Computed values

According to r²SCAN+rVV10, a gain peak (mostly the antisymmetric N-H stretch of NH2 bonded to Hf) in the infrared difference spectrum (after less before, reacting groups only, field normal to the surface, 20 cm-1 line width) of the step O-HfBr3* + NH3 → O-HfBr2(NH2)* + HBr (earlier: HfBr4 binds at O-H and loses Br as HBr) on α-cristobalite SiO2(101) with 4.9 single silanols per nm² (1.6 nm² cell) (remark: such values missed their lab check in r2SCAN+rVV10; the product may have lower forms) has an ω_harm of 3564 cm⁻¹.